| Crystal | Space group | Case | Functional | Closest C-Mo contact [Å] |
|---|---|---|---|---|
| Mo | Im-3m, #229 | Al_Mo + C_i defect complex, supercell of 108 sites, pair distance 3.53 Å, 2 shared host neighbours, C with 6 neighbouring Mo | r2SCAN | 1.95 |